formula & space group & functional & result \\
\hline
ZrSn3S6Te2 & P3m1 & rVV10 & elastic modulus C$_{33}$ 36.51 GPa; elastic modulus C$_{44}$ 9.07 GPa; ν$_{H}$ 0.299 \\
tetragonal GaMgSrGe$_{2}$ & I$\bar{4}$m2 & HSE06 & elastic modulus C$_{33}$ 79.74 GPa; elastic modulus C$_{44}$ 12.98 GPa; ν$_{H}$ 0.334; polycrystalline longitudinal elastic wave velocity v$_{l}$ 3.984 km s⁻¹; isotropic aggregate V$_{S}$ 1.988 km s⁻¹; Debye temperature from elastic constants 235.1 K \\